{"formula": "zinc blende ZnS", "sg": "F-43m", "case": "+1.6% equibiaxial strain in (110), other strain components zero", "xc": "GW (G0W0 from r2SCAN)", "theoretical Eg (direct) [eV]": 3.394, "experimental value": "unstrained ZnS (sphalerite, F-43m): band gap 3.7 eV (0 K)"}
{"formula": "Sn2O3", "sg": "C2/m", "case": "(001) plane strained biaxially by -1%", "xc": "HSE06+D3(BJ)", "theoretical band gap Eg [eV]": 1.87}
{"formula": "TiO2", "sg": "C2/m", "xc": "hybrid DFT (HSE06)", "theoretical Eg (direct) [eV]": 4.263, "experimental value": "TiO2 (anatase, I41/amd): smallest direct gap 3.5 eV"}
{"formula": "Bi4SSe3Te2", "sg": "R3m", "xc": "MACE-MPA-0+D3(BJ) (machine-learned potential)", "enthalpy of formation [eV/atom]": -0.37}
{"formula": "Sc5Al3N8", "sg": "R-3m", "xc": "DFT (PBEsol)", "lowest q = 0 optical phonon frequency ν_opt (minus sign if imaginary) [cm⁻¹]": 86.53, "one-third of the trace of the high-frequency dielectric tensor": 9.065, "lattice thermal conductivity at 300 K, averaged over x, y and z [W/m-K]": 20.99, "300 K lattice thermal conductivity (LTC) transverse to the c axis [W/m-K]": 21.39, "κph ∥ c at 300 K [W/m-K]": 20.18, "direction-averaged lattice contribution to the thermal conductivity at 300 K with every element isotopically pure [W/m-K]": 20.99}
{"formula": "Pb2LaS3", "sg": "P-3m1", "xc": "DFT (r2SCAN)", "enthalpy of formation [eV/atom]": -1.22}
{"formula": "TaAg3", "sg": "P-6m2", "xc": "MACE-MPA-0 (machine-learned potential)", "enthalpy of formation [eV/atom]": 0.17}
{"formula": "B3 BeSe", "xc": "DFT (LDA)", "V/N [Å³ per atom]": 16.4}
{"formula": "AlCo3Pt2", "sg": "P2/m", "xc": "TASK", "DOS within ~0.2 eV of EF [states/eV per atom]": 0.981, "spin polarization P close to the Fermi level [%]": -72.59, "maximum spin magnetic moment on a single atom [Bohr magnetons]": 1.926}
{"formula": "CdZn2SSe2", "sg": "Cm", "xc": "Stillinger-Weber (force field)", "G_VRH [GPa]": 33.41, "Hill Young's modulus EH [GPa]": 86.49, "ν_VRH": 0.294, "longitudinal sound velocity vl (polycrystalline) [km/s]": 4.726, "aggregate shear-wave velocity VS [km/s]": 2.551, "Debye temperature ΘD from the average sound velocity [K]": 296.6}
{"formula": "Al2B4N3P3", "sg": "C222", "case": "+1.5% uniaxial deformation along [100]", "xc": "PET-OMat-S (machine-learned potential)", "energy difference ΔE with respect to the unstrained lattice [meV atom⁻¹]": 2.252, "uniaxial stress (tension positive) [GPa]": 4.694}
{"formula": "Cs2HgSe", "sg": "Fm-3m", "xc": "DFT (PBEsol)", "electron effective mass m* [mₑ]": 0.28}